DFT results

Formula; Space group; Functional; Result
Ag6Al2Mg; P42/mnm, No. 136; r2SCAN meta-GGA; "silver 4d occupation number per atom 9.8; occupied Ag 4d band center relative to the Fermi level -5.45 eV; aluminum 3p occupation number per atom 2.9; occupied Al 3p band center relative to the Fermi level -3.35 eV"
La3BC2F2; Pnma; r2SCAN meta-GGA; "carbon 2p occupation number per atom 3.0; occupied C 2p band center relative to the Fermi level -2.91 eV; fluorine 2p occupation number per atom 5.5; occupied F 2p band center relative to the Fermi level -7.47 eV"
BaSr2CaSe4; P2/m; r²SCAN+rVV10; "barium 5p occupation number per atom 6.0; mean energy of the filled barium 5p states measured from the valence band edge -11.74 eV; selenium 4p occupation number per atom 5.5; mean energy of the filled selenium 4p states measured from the valence band edge -1.19 eV"
GaNiRh3; Cmcm, No. 63; r2SCAN meta-GGA; "gallium 4p occupation number per atom 2.2; occupied Ga 4p band center relative to the Fermi level -4.06 eV"
AuPd4Te; Cmmm, No. 65; r2SCAN meta-GGA; "palladium 4d occupation number per atom 9.4; occupied Pd 4d band center relative to the Fermi level -2.53 eV; gold 5d occupation number per atom 9.7; occupied Au 5d band center relative to the Fermi level -4.15 eV; tellurium 5s occupation number per atom 1.8; occupied Te 5s band center relative to the Fermi level -12.39 eV"
AsCrPd; P-62m, No. 189; r2SCAN meta-GGA; "arsenic 4p occupation number per atom 3.7; occupied As 4p band center relative to the Fermi level -4.40 eV"
C10H22Cl4Se2Sn; C2/c, No. 15; r²SCAN+rVV10; "tin 5s occupation number per atom 1.1; mean energy of the filled tin 5s states measured from the valence band edge -7.48 eV; tin 5p occupation number per atom 1.9; carbon 2p occupation number per atom 3.3; hydrogen 1s occupation number per atom 0.7; mean energy of the filled hydrogen 1s states measured from the valence band edge -4.21 eV"
AsO6RhSr; P312, No. 149; r2SCAN meta-GGA; "oxygen 2p occupation number per atom 4.9; mean energy of the filled oxygen 2p states measured from the valence band edge -3.32 eV"